First-principles data

crystal, symmetry, case, functional, result
KTl₄, "I4/mmm, No. 139", -, DFT-r2SCAN, magnetic moment 0.00 μB per atom
H₂KPd, "P4/mmm, No. 123", -, r2SCAN+rVV10, cell volume per atom 13.8 A^3/atom
O₄Sc₂Sr, "Pnma, No. 62", -, DFT-r2SCAN, magnetic moment 0.00 μB per atom
ordered Hf₀.₇₅Zr₀.₂₅H, "Cmmm, No. 65", -, DFT-r2SCAN, ΔEf -0.45 eV/atom
AlB₄Li₂, "R3̄m, No. 166", -, "r2SCAN, from the optical spectrum", Drude plasma energy ħω_p 5.59 eV
S₃SeSnSr₃, "Cm, No. 8", -, "a calculation of effective masses (r2SCAN on HSE06's structure, without spin-orbit coupling)", hole effective mass in the lightest direction 0.11 m₀; largest principal effective mass of holes 5.99 m₀; splitting between the top two valence bands at the VBM 2.06 eV; smallest splitting between the lowest and next conduction bands near the conduction band minimum 0.14 eV; minimum splitting between the top two valence bands near the VBM 1.94 eV; magnitude of the exchange splitting of the conduction band edge 0.00 eV
F₄O₁₂Te₇, "C2, No. 5", -, DFT-HSE06, calculated Eg^dir 4.43 eV; calculated band gap with SOC 4.25 eV
AlO₆SbSn, "P312, No. 149", "gap: HSE06, wavelength: 589, thickness: 500", DFT-r2SCAN, calculated Kane parameter Ep for the transition across the lowest direct bandgap 1.51 eV
CaCs₂O₄Si, "Pnma, No. 62", -, DD-r2SCANH with spin-orbit coupling, "bandgap difference (lowest direct − fundamental, DD-r2SCANH) 0.00 eV"
Br₄Zr, "P2/c, No. 13", -, DFT-r2SCAN, ε_elec from r2SCAN 3.93
AgLi₂Pd, "I4/mmm, No. 139", -, DFT-PBE, cell volume per atom 14.7 A^3/atom
F₆Pb₂Ra, "P3̄m1, No. 164", -, DFT-HSE06, ΔEf -2.89 eV/atom